| Formula | Case | Functional | Remark | Electronic energy of the post-reaction complex with respect to the separated reactants [kJ mol⁻¹] |
|---|---|---|---|---|
| aqueous cleavage of the Sn-O bond of Sn(OH)3-OZn(OH)(H2O)2 (a cluster model of an oxide of In, Ga, Zn or Sn, such as IGZO or ITO) by HF2⁻ | microsolvated by 3 extra waters, 1 mol/L etchant, metal binds the entering ligand first | ωB97M-V/SMD//B3LYP-D4 | this method missed its lab check; includes the metal's uptake of water; the metal may hold too few waters; forms with a further bridge, which can be much lower, were left out | -195.6 |
| aqueous-phase reaction of F⁻ with Si(GeH3)(OH)2-H (SiGe cluster model) that breaks the Si-H bond | 3 extra explicit H2O, [etchant] = 1 M, associative pathway | ωB97M-V/SMD//B3LYP-D4 | this method missed its lab check | -106.3 |
| Si-O scission by H3PO4(aq) in Si(OH)3-OAl(OH)2(H2O) (Al silicate cluster) | 3 extra explicit H2O, [etchant] = 1 M, associative pathway | ωB97M-V/SMD//B3LYP-D4 | this method missed its lab check; includes the metal's uptake of water; the metal may hold too few waters; forms with a further bridge, which can be much lower, were left out | -75.3 |
| cleavage of the Si–O bond by HF in water for the Si(OSiH3)(OH)2-OSiH3 cluster model of SiO2 | 6 extra explicit H2O, [etchant] = 1 M, associative pathway | ωB97M-V/SMD//B3LYP-D4 | this method missed its lab check | -61.0 |
| Si(OH)2-Si + HF2⁻ reaction in water (Si–Si cleavage, (100)-like edge of the H-capped Si10 cage) | 3 extra explicit H2O, [etchant] = 1 M, associative pathway | ωB97M-V/SMD//B3LYP-D4 | this method missed its lab check | -150.6 |
| HF2⁻ attack on a Si(OSiH3)3-OH cluster representing SiO2 with Si–O bond rupture in aqueous medium | 3 extra explicit H2O, [etchant] = 1 M, associative pathway | ωB97M-V/SMD//B3LYP-D4 | this method missed its lab check | -88.2 |
| aqueous cleavage of the In-O bond of [In(OH)3-OSi(OH)3]⁻ (a cluster model of a silicate of In) by F⁻ | microsolvated by 3 extra waters, 1 mol/L etchant, metal binds the entering ligand first | ωB97M-V/SMD//B3LYP-D4 | this method missed its lab check; continuum solvation is poor at so high a charge; includes the metal's uptake of water; the metal may hold too few waters; forms with a further bridge, which can be much lower, were left out | -66.2 |
| cleavage of the B–N bond by HF in water for the B(OH)2-NHSiH3 cluster model of SiBN | 3 extra explicit H2O, [etchant] = 1 M, associative pathway | ωB97M-V/SMD//B3LYP-D4 | this method missed its lab check | -61.3 |
| aqueous cleavage of the Si-O bond of SiF2-O in the ring SiF2O(SiH2O)2 (a cluster model of strained SiO2) by water | model with 3 extra explicit waters, reacting associatively in pure water | ωB97M-V/SMD//B3LYP-D4 | this method missed its lab check | -40.7 |
| cleavage of the Y–O bond by aqueous F⁻ in the YF2(H2O)-OY(OH)2(H2O) cluster model of Y2O3 | microsolvated by 3 extra waters, 1 mol/L etchant, metal binds the entering ligand first | ωB97M-V/SMD//B3LYP-D4 | this method missed its lab check; includes the metal's uptake of water; the metal may hold too few waters; forms with a further bridge, which can be much lower, were left out | -133.9 |
| Si–Si scission by HF2⁻(aq) at SiF-Si in the Si(100) cluster model (dimer backbond, H-terminated Si9 cage) | 3 extra explicit H2O, [etchant] = 1 M, associative pathway | ωB97M-V/SMD//B3LYP-D4 | this method missed its lab check | -165.5 |
| Si–O bond breaking mediated by two HF in the SiO2 model compound Si(OSiH3)2F-OSiH3 in water | 3 more waters included explicitly, 1 mol dm⁻³ etchant with its components already associated, proceeds associatively | ωB97M-V/SMD//B3LYP-D4 | this method missed its lab check | -62.3 |
| Si–N bond cleavage by aqueous NH2O⁻ in the silicon nitride cluster model Si(NHSiH3)2(OH)-NHSiH3 | 3 extra explicit H2O, [etchant] = 1 M, associative pathway | ωB97M-V/SMD//B3LYP-D4 | this method missed its lab check | -93.2 |
| H3O⁺-assisted cleavage of the Si–N bond of Si(NH2)(OH)2-N(SiH3)2 (a Si3N4 model cluster) by HF in water | 3 more waters included explicitly, 1 mol dm⁻³ etchant with its components already associated, proceeds associatively | ωB97M-V/SMD//B3LYP-D4 | this method missed its lab check | -165.9 |
| OH⁻ attack on a Si(NH2)3-NHSi(CH3)3 cluster representing SiCN with Si–N bond rupture in aqueous medium | 3 extra explicit H2O, [etchant] = 1 M, associative pathway | ωB97M-V/SMD//B3LYP-D4 | this method missed its lab check | -87.7 |
| OH⁻-induced cleavage in water of the Ge–Si bond in a Ge(OSiH3)3-SiH3 cluster representing SiGe below its native oxide layer | 3 extra explicit H2O, [etchant] = 1 M, associative pathway | ωB97M-V/SMD//B3LYP-D4 | this method missed its lab check | -124.2 |
| aqueous cleavage of the Si-N bond of Si(OH)3-NHSiH3 (a cluster model of silicon nitride) by water (helped by acetic acid) | 3 extra explicit H2O, [etchant] = 1 M, associative pathway | ωB97M-V/SMD//B3LYP-D4 | this method missed its lab check | -86.7 |
| cleavage of the Si–C bond in SiF3-CH3, a molecular model of low-k organosilicate glass, by the HF2⁻ ion in water | 2 extra explicit H2O, [etchant] = 1 M, associative pathway | ωB97M-V/SMD//B3LYP-D4 | this method missed its lab check | -180.5 |
| HF2⁻ attack on a VO(OH)2-OVO(OH)2 cluster representing V2O5 with V–O bond rupture in aqueous medium | microsolvated by 3 extra waters, 1 mol/L etchant, metal binds the entering ligand first | ωB97M-V/SMD//B3LYP-D4 | this method missed its lab check; includes the metal's uptake of water; the metal may hold too few waters; forms with a further bridge, which can be much lower, were left out | -81.9 |